{"compound": "wurtzite GaN", "space_group": "P63mc", "system": "Fe on Ga's site next to interstitial H, charge +1, C3v symmetry, local vibrational mode: the 2nd highest of 3, a bend or wag of H across its bond to N, 2-fold degenerate", "method": "PBEsol at r²SCAN's lattice", "harmonic wavenumber ν̃ [1/cm]": 801}
{"compound": "Si(001)-(2×1):H surface (termination intact outside the sites involved)", "system": "band of the Ge-Si stretch of SiH3 bonded to Ge (2 modes per cell) at the reacting site after the step Si2H6(g) → SiH3* + SiH3* (at neighbouring atoms of two dimers in one row (bare Ge and bare Ge)), 2.4 nm² cell", "method": "rev-vdW-DF2", "remark": "the product may have lower forms", "intensity-weighted mean harmonic frequency [1/cm]": 335}
{"compound": "β-Si3N4", "space_group": "P63/m", "system": "P on Si's site next to P on Si's site, charge 0, Cs symmetry, local vibrational mode: the highest of 4, mainly a stretch of N-P", "method": "DFT-r2SCAN", "harmonic wavenumber ν̃ [1/cm]": 1263, "harmonic LVM frequency for ¹⁵N instead of ¹⁴N at one nitrogen located 1.54 Å from the defect phosphorus [1/cm]": 1232}
{"compound": "OH-covered monoclinic HfO2(-111) (2.3 terminal OH nm⁻², 2.3 bridging OH nm⁻²)", "system": "band of the O-H stretch of hydrogen-bonded OH bonded to two Hf (2 modes per cell) at the reacting site before the step O-H* + Hf(OMe)4 → O-Hf(OMe)3* + MeOH, 1.3 nm² cell", "method": "DFT-PBEsol", "remark": "such values missed their lab check in r2SCAN+rVV10", "intensity-weighted mean harmonic frequency [1/cm]": 2684}
{"compound": "α-cristobalite SiO2(101) with 4.9 single silanols per nm²", "system": "band of the torsion of OH bonded to Hf (one mode per cell) at the reacting site after the step Hf-O-H* + SiH3(NiPr2) → Hf-O-SiH3* + HNiPr2 (earlier: HfCl4 binds at O-H and loses Cl as HCl, then H2O replaces the grafted group's Cl with OH, releasing HCl (three times)), 1.6 nm² cell", "method": "DFT-PBEsol", "remark": "such values missed their lab check in r2SCAN+rVV10; the product may have lower forms; less sure, as it couples to atoms that were held", "band position (harmonic approximation) [1/cm]": 415}
{"compound": "4H-silicon carbide", "space_group": "P63mc, #186", "system": "Mg(Si)-Mg(Si) complex, 4H polytype, charge -1, C1 but nearly Cs symmetry, local vibrational mode: the 2nd highest of 3, mostly of atoms other than the defect's Mg, in a phonon gap", "method": "RPBE at r²SCAN's lattice", "remark": "its lab check passed, but had no case like this; the ground state's spin is unsure", "harmonic wavenumber ν̃ [1/cm]": 671}
{"compound": "hydroxylated α-Al2O3(0001), with 15.3 bridging OH per nm²", "system": "band of the bend of OH bonded to two Al (the 3rd highest in wavenumber of 3 such; one mode per cell) at the reacting site before the step O-H* + HfCl4 → O-HfCl3* + HCl, 1.4 nm² cell", "method": "DFT-PBEsol", "remark": "such values missed their lab check in r2SCAN+rVV10; less sure, as it couples to atoms that were held", "band position (harmonic approximation) [1/cm]": 736}